First-principles data

amorphous Ga-Zn-O with Ga:Zn = 2:1, O vacancy (charge +1; the missing O was bonded to 2 Ga and 1 Zn; nearest metals Ga at 1.7 Å, Ga at 1.8 Å, Zn at 2.1 Å, Zn at 3.1 Å and Ga at 3.3 Å) / LAK on r²SCAN geometries (remark: not checked against measurements; a learned potential made the glass; this form is never the stable one in HSE06) / rms EPR linewidth ΔB_rms (whole pattern, In, Ga and H hyperfine structure): 70.0 mT / overall ESR hyperfine broadening from In, Ga and H nuclei (standard deviation σ, single dominant nucleus excluded): 18.7 mT / spin PR (fraction of the ~170-atom supercell): 0.043
amorphous In-Zn-O with In:Zn = 1:2, O atom (bonded to 1 In and 2 Zn; 3.54 Å from the defect) at an O vacancy (charge 0; the missing O was bonded to 1 In and 3 Zn; nearest metals Zn at 1.5 Å, Zn at 1.7 Å, Zn at 1.8 Å, In at 2.8 Å and In at 2.9 Å) / LAK on r²SCAN geometries (remark: such values missed their lab check; a learned potential made the glass) / ¹⁷O quadrupole coupling constant (C_Q): 2.87 MHz
4H-SiC, aluminum on the silicon site neighboring chlorine on the carbon site, 4H polytype, charge +1, spin 1/2, on the hexagonal site of C and the hexagonal site of Si, about Cs symmetry, nucleus: Al with 3 C at 1.91 Å and 1 Cl at 2.30 Å, part of the defect, 3.88 Å from the atom with the most spin / HSE (remark: the isotropic part lacks core polarization) / smallest-magnitude principal component of A(²⁷Al): 0.60 MHz / intermediate-magnitude principal component of A(²⁷Al): 0.63 MHz / principal ²⁷Al hyperfine coupling of largest magnitude: 0.94 MHz
alpha-quartz SiO2 (P3_221), magnesium on the silicon site neighboring the copper interstitial, charge +2, spin 3/2, about C1 symmetry, nucleus: Mg with 4 O at 1.91 to 1.95 Å, part of the defect, 1.95 Å from the atom with the most spin / HSE (remark: the isotropic part lacks core polarization) / ²⁵Mg isotropic hyperfine coupling constant: 2.74 MHz / ²⁵Mg axial hyperfine parameter b (A∥ = a + 2b): 0.06 MHz
substitutional Cl at the O site in a-InGaZnO with In:Ga:Zn = 1:4:1, oxygen position formerly bound to gallium (1.91 Å), zinc (1.92 Å) and indium (2.44 Å) / HSE06 (relaxed in HSE06) (remark: a learned potential made the glass; not checked against measurements; one site in one model) / Fermi level, counted upwards from the conduction band minimum, at which the ion takes two electrons and parts into a neutral O vacancy and a distant ion (charge +1): 0.62 eV
the reaction Ir(C2H4)2(acac)* → Ir(CH3C(O)CC(CH3)O)(C2H4)2* + H* on Ir(111) precovered with 11.2 Al per nm², 1.61 nm² cell, acac: acetylacetonate / harmonic transition-state theory on rev-vdW-DF2 (remark: this method missed its lab check on clean surfaces' barriers; the barrier may be too high, as the path starts above the reactants' lowest state; the surface itself rearranges; the search may have missed a lower arrangement of the layer; may be too fast, as any rise to the separated fragments isn't counted) / log10 of the reaction probability per gas-surface collision at 300 °C: 0.0
β-Ga2O3 (C2/m), Mg on Ga's site next to Si on Ga's site, charge +1, spin 1/2, on the Ga site with 4 O at a mean 1.84 Å and the Ga site with 6 O at a mean 2.00 Å, about C1 symmetry, nucleus: O with 3 Ga at 1.85 to 1.94 Å, 2.72 Å from the atom with the most spin / r²SCAN on HSE06 geometries / ¹⁷O quadrupole coupling constant: 6.23 MHz / Voronoi atomic spin population ρ: 0.065 electrons
cubic Y2O3, aluminum on the yttrium site neighboring an oxygen self-interstitial, charge +2, C1 symmetry, local vibrational mode: the highest of 3 / r²SCAN / mode kinetic energy fraction on the defect O: 0.53 / fractional contribution to the kinetic energy of the mode from one oxygen atom located 1.45 Å from the defect oxygen: 0.24 / fractional contribution to the kinetic energy of the mode from one oxygen atom located 1.46 Å from the defect oxygen: 0.21 / angle between ⟨111⟩ and the displacement of the defect O atom: 21 deg